Computed values

Calculations on orthorhombic ordered Mg₀.₇₅Zn₀.₂₅Se [Pmn2₁, no. 31] (temperature: 300) with r2SCAN yield a maximum directional lattice thermal conductivity at room temperature from the Boltzmann transport equation with r2SCAN of 12.51 W m⁻¹ K⁻¹, a mean κ_lat at room temperature with no phonon–isotope scattering (r2SCAN phonon BTE) of 13.01 W m⁻¹ K⁻¹, a τ_4ph⁻¹/τ_tot⁻¹ for heat-carrying modes (r2SCAN-BTE, T = 300 K) of 14.8 %, a phonon mean free path at 50% cumulative lattice thermal conductivity at room temperature (BTE, r2SCAN) of 123.7 nm, a r2SCAN-BTE κl ∥ a at room temperature of 12.21 W m⁻¹ K⁻¹ and a κL along b at room temperature (r2SCAN, phonon BTE) of 12.25 W m⁻¹ K⁻¹.
With r2SCAN+rVV10, we obtain for Cu3In2GaSe6 [C2] an average volume per atom of 23.3 A^3/atom.
Calculations on cubic Au (gold) [Fm3̄m, no. 225] with r2SCAN, with independent particles yield a 365 nm k value of the film of 2.23 and a film refractive index at 365 nm of 1.88.
With r2SCAN, we obtain for the (110) surface of Ni4BeZn3 [P4/mmm] (no spin) a vacuum work function of 4.62 eV.
Calculations on orthorhombic MgSn₂O₅ [Cmcm, no. 63] with DD-RSH-CAM with spin-orbit coupling yield a calculated band gap Eg of 5.22 eV.
Calculations on NdPd6Au5 [Immm] with Meep, on r2SCAN yield a wire-grid extinction ratio (ER) at λ = 193 nm of 15.9 dB and a pass-axis transmittance of the wire grid at 193 nm of 26 %.
With r2SCAN+rVV10, from the Fermi surface, we obtain for monoclinic In₃Te₂S₂ [C2/m, no. 12] a mean plasma frequency of 3.38 eV.
Calculations on a (110)-oriented tetragonal Ta₃Pt₄ surface [I4/mmm, no. 139] with r2SCAN yield a vacuum work function of 4.84 eV.
Calculations on a (100)-oriented tetragonal Hf₄TiN₄ surface [I4/m, no. 87] with PBEsol yield a surface energy γ of 2.35 J m-2.
Calculations on tetragonal PbPr₂O₂ [I4/mmm, no. 139] with r2SCAN yield a bulk modulus K of 57 GPa.
With HSE06, we obtain for langasite-type CTGS a calculated minimum direct band gap of 5.98 eV.
With QSGW with the vertex, we obtain for hexagonal LiBC (lithium borocarbide) [P6₃/mmc, no. 194] an Eg (QSGW with vertex corrections) of 1.87 eV and a smallest direct gap in vertex-corrected quasiparticle self-consistent GW of 2.19 eV.